First-principles data

According to r2SCAN+rVV10, SrZnSi (space group P6_3/mmc, no. 194) has a heat of formation of -0.52 eV per atom.

At the an optimally tuned hybrid (PBE-based) level, KLiMoO4 (space group Cc, no. 9) shows a tuned short-range exact-exchange admixture of 29.1 % and a spatial spread of the Wannier orbital on which the hybrid functional is tuned of 3.07 Å².

At the DFT (PBE) level, Cr4AlB4 (space group Immm, no. 71) shows a volumetric mass density of 5.72 g/cm^3, a decomposition energy ΔEd (compound minus competing phases) of -9 meV atom⁻¹, a cohesion energy of 5.50 eV per atom and a total density of states (TDOS) at EF of 0.39 per eV per atom.

At the DFT (r2SCAN) level, Y3ScO6 (space group R-3, no. 148) shows a magnetic moment of 0.00 μ_B/atom.

According to DFT (r2SCAN), YUAs2 (space group R-3m, no. 166) has a volumetric mass density of 7.90 g/cm^3, a decomposition energy ΔEd (compound minus competing phases) of -9 meV atom⁻¹, a cohesion energy of 5.35 eV per atom and a total density of states (TDOS) at EF of 0.27 per eV per atom.

According to DFT (r2SCAN), Heusler ScPd2Al (space group Fm-3m, no. 225) has a mean atomic volume of 15.9 Å3/atom.

According to DFT (PBE), Gd3AuO6 (space group P-1, no. 2) has a heat of formation of -2.67 eV per atom.

According to hybrid DFT (HSE06), Bi2Hf5S13 (space group R-3m, no. 166) has a theoretical Eg (direct) of 1.82 eV.